Crystal  Case  Method  Remark  Principal ¹³C hyperfine value (smallest in size) [MHz]  Principal ¹³C hyperfine value (middle in size) [MHz]  Principal ¹³C hyperfine value (largest in size) [MHz]  Core-polarization part of the isotropic ¹³C hyperfine coupling [MHz]
4H-CSi  Fe substitutional on Si (FeSi), 4H polytype, charge +1, spin 3/2, on the hexagonal site of Si, about C3v symmetry, nucleus: C with 4 Si at 1.88 to 1.90 Å, 4.77 Å from the atom with the most spin, mean of 3 alike  DFT-HSE06  the ground state is unsure  1.35  1.82  2.12  0.31